crystal	system	theory	remark	result
α-cristobalite-type SiO₂(101) with a surface OCH₃ concentration of 4.9 × 10¹⁸ m⁻²	C atom (in C2H5S; bonded to 3 H and C) of reacted EtSH (split into C3H8S (with CH3 from the slab, with no bond to the surface) and H (on O)), θ = 0.61 nm⁻²	r2SCAN+rVV10	other products may be lower	length of the C–H bond 1.09 angstrom; bonded C–C distance 1.52 angstrom; height z (z = 0 at the top heavy atom of the adsorbate-free surface) 1.9 angstrom
Si(100)-(2×1) with one OH and one H coadsorbed on each dimer in a non-alternating arrangement along the row	C atom (in C2H6Ga; bonded to 3 H and Ga; one of 2 alike) of the adsorbed product of the step O-H* + GaMe3 → O-GaMe2* + CH4, θ = 0.85 nm⁻²	r2SCAN+rVV10	the surface is metastable, as it has a lower form; the product may have lower forms	length of the C–H bond 1.09 angstrom; length of the C–Ga bond 1.94 angstrom; height z (z = 0 at the top heavy atom of the adsorbate-free surface) 1.7 angstrom
pristine Co(0001)	C atom (bonded to H, 2 C and Mg; one of 3 alike) of intact adsorbed MgCp2, θ = 1.19 nm⁻²	r2SCAN+rVV10	partly dissociated, with a bond stretched by over 18%; at best metastable, as a reacted form is lower	length of the C–H bond 1.08 angstrom; smallest bond length d(C–C) 1.39 angstrom; length of the longest carbon–carbon bond 1.43 angstrom; length of the C–Mg bond 2.43 angstrom; height z (z = 0 at the top heavy atom of the adsorbate-free surface) 3.7 angstrom
hydroxylated (0001) slab of hexagonal La₂O₃ (OH coverage: 10.0 nm⁻²)	C atom (bonded to 3 H and C) of intact adsorbed acetic acid, θ = 0.83 nm⁻²	r2SCAN+rVV10	one of several forms of this termination; the surface is metastable, as it has a lower form; at best metastable, as a reacted form is lower; a bond of the surface opens	length of the C–H bond 1.09 angstrom; bonded C–C distance 1.53 angstrom; height z (z = 0 at the top heavy atom of the adsorbate-free surface) 2.2 angstrom
amorphous HfO₂ with 6.7 OH groups/nm²	C atom (bonded to 3 H and Si; one of 2 alike) of intact adsorbed SiMe2Cl2, θ = 0.84 nm⁻²	r2SCAN+rVV10	one small patch, and a learned potential made the glass; at best metastable, as a reacted form is lower; a bond of the surface opens	length of the C–H bond 1.09 angstrom; length of the C–Si bond 1.86 angstrom; height z (z = 0 at the top heavy atom of the adsorbate-free surface) 1.0 angstrom
amorphous Al₂O₃ with 7.2 OH groups/nm²	C atom (in C12H33N4Zr; bonded to 3 H and N; one of 4 alike) of reacted Zr(NEtMe)4 (turned into C12H33N4Zr (with H from the slab, on O)), θ = 0.45 nm⁻²	r2SCAN+rVV10	one small patch, and a learned potential made the glass; the surface is metastable, as it has a lower form; other products may be lower	length of the C–H bond 1.10 angstrom; length of the C–N bond 1.45 angstrom; height z (z = 0 at the top heavy atom of the adsorbate-free surface) 3.6 angstrom
bare Cu(111)	C atom (in CH3; bonded to 3 H, and to Cu of the surface) of the adsorbed product of the step AlMe* → Al* + Me* (earlier: AlMe3 monomer dissociates at its bond to Me, then the fragment gives Me to the face), coverage 1.14 per nm²	r2SCAN+rVV10	the product may have lower forms	length of the C–H bond 1.09 angstrom; distance from adsorbate C to the bonded surface Cu atom 1.91 angstrom; height z (z = 0 at the top heavy atom of the adsorbate-free surface) 3.6 angstrom
bare NiSi (010) substrate (Pnma axes, b < a, c)	C atom (bonded to 3 H and N; one of 2 alike) of intact adsorbed SiH3(NMe2), θ = 0.89 nm⁻²	r2SCAN+rVV10	the thin slab distorts; the surface is metastable, as it has a lower form	length of the C–H bond 1.09 angstrom; length of the C–N bond 1.48 angstrom; height z (z = 0 at the top heavy atom of the adsorbate-free surface) 2.5 angstrom